Formula  Space group  measured  Functional  Result
Ba3Ac2PuN6  C2/m  -  DFT-r2SCAN  net magnetization 0.17 μB per atom
Ru2Si3  Pbcn  density = 6.96 g/cm³ (orthorhombic, X-ray density)  DFT-r2SCAN  rigidity modulus 128 GPa; Young's modulus 321 GPa; negative ratio of transverse to axial strain 0.25; crystal density 6.93 g cm⁻³; bulk modulus 216 GPa; universal anisotropy index (5G_V/GR + KV/KR − 6) 0.08
MgScZr2N4  Imma  -  DFT-r2SCAN  stiffness coefficient c11 413 GPa; stiffness coefficient c12 90.9 GPa; stiffness coefficient c13 126 GPa; stiffness coefficient c22 451 GPa; stiffness coefficient c23 116 GPa; stiffness coefficient c33 404 GPa
zinc metavanadate (ZnV2O6)  Pbcn  -  DFT-r2SCAN  stiffness coefficient c44 70.3 GPa; stiffness coefficient c55 90.7 GPa; stiffness coefficient c66 31.5 GPa
CaYCuTe3  Cmcm  -  r²SCAN+rVV10  energy separation between the two highest valence bands 0.01 eV
SrPd4SnAs2  P4/mmm  -  DFT-HSE06  theoretical electronic band gap Eg with SOC included 0.00 eV
Mn2MoAl  P4/mmm  -  DFT-r2SCAN  wavelength of the reflectance dip 660 nm; R_min at the reflectivity dip 47 %
MgCoRhSn  F-43m  -  DFT-r2SCAN  Co 3d PDOS at EF (states/eV/Co atom) 0.29; Rh 4d PDOS at EF (states/eV/Rh atom) 0.29; Sn 5s PDOS at EF (states/eV/Sn atom) 0.027; Sn 5p PDOS at EF (states/eV/Sn atom) 0.24